Computed values

R-3m Cs2O(10-14) on Pm-3m KMnF3(100)
functional: r2SCAN+rVV10
work of separation: 1.29 J/m²
shortest distance across: 1.96 Å
interface dipole: -1.92 eV

Cd3GeO5 [P4/nmm]
functional: HSE06
computed band gap: 1.95 eV

hexagonal Nd(0001) on top of cubic CaF2(111), fit 2
functional: r2SCAN+rVV10
remark: this method failed a lab check: work of separation
work of separation: 0.633 J/m²

film of cubic SrF2(111) on tetragonal Sr3SiO5(101)
functional: r2SCAN+rVV10 with HSE06 band edges
valence offset (film less substrate): -4.60 eV
conduction offset (film less substrate): -1.14 eV

hexagonal V2AlC(0001) on top of cubic CdF2(111)
functional: r2SCAN+rVV10
remark: this method failed a lab check: work of separation
work of separation: 2.24 J/m²

P63/mmc Co(0001) on Pm-3m YZn(111)
functional: r2SCAN+rVV10
work of separation: 3.08 J/m²
shortest distance across: 2.46 Å
contact potential: 1.19 eV

Sb/amorphous ZrO2 gate stack
functional: r2SCAN
remark: a learned potential made the glass
work function of the parted electrode: 4.34 eV
unrelaxed work of separation: 0.275 J/m²

film of cubic Li3Sb(100) on cubic NaI(100)
functional: r2SCAN+rVV10 with HSE06 band edges
valence offset (film less substrate): 3.78 eV
conduction offset (film less substrate): 0.343 eV

trigonal MgCl2(0001) on top of tetragonal AgInSe2(101)
functional: r2SCAN+rVV10
work of separation: 0.150 J/m²
shortest distance across: 3.42 Å
interface dipole: -0.0943 eV

film of cubic CsCl(110) on cubic BaS(100)
functional: r2SCAN+rVV10 with HSE06 band edges
valence offset (film less substrate): -1.88 eV
conduction offset (film less substrate): 1.64 eV

olivine-type Cd2GeO4 [Pnma]
functional: r2SCAN
density: 6.24 g/cm³
energy above competing phases: -33 meV/atom
cohesive energy: 4.05 eV/atom
expt.: density = 6.4 g/cm³ (olivine, direct density measurement)

hexagonal Nb2AlC(0001) on top of hexagonal AlN(0001)A
functional: r2SCAN+rVV10
remark: this method failed a lab check: work of separation
work of separation: 4.50 J/m²

hexagonal Ti3Al(0001) on top of cubic Si(111)
functional: r2SCAN+rVV10
shortest distance across: 2.46 Å
interface dipole: -0.294 eV

tetragonal RuO2(110) on top of orthorhombic CuTe(001)
functional: r2SCAN+rVV10
work of separation: 0.472 J/m²
shortest distance across: 2.69 Å
contact potential: 0.997 eV

cubic BaS(100) on top of orthorhombic Ba5Sb4(100), fit 2
functional: r2SCAN+rVV10
work of separation: 0.452 J/m²
shortest distance across: 3.26 Å
interface dipole: -1.44 eV

Rh3InSn [R-3m], (10-11) surface
functional: r2SCAN
surface energy: 1.27 J/m2